| compound | space group | experimental value | method | result |
|---|---|---|---|---|
| barium cobalt silver nitride (Ba2CoAgN) | #123 | - | r²SCAN | a-axis length 5.793 Å; c-axis length 3.530 Å; ρ 6.384 g/cc; mean distance to the closest neighbouring atom 2.543 Å; average distance between N and its 2 nearest neighbours 1.765 Å |
| L10 PtNi | - | Pt0.5Ni0.5 (alloy, disordered fcc, Fm-3m): band gap = 0 eV (a metal, no gap) | TPSS | computed electronic band gap 0.0 eV |
| intermetallic RuGa2Al6 | #189 | - | optB86b-vdW | formation energy per atom -0.2 eV atom⁻¹ |
| platinum nickel silicide (Pt5NiSi3) | #38 | - | GGA-PBEsol | formation energy per atom -0.7 eV atom⁻¹ |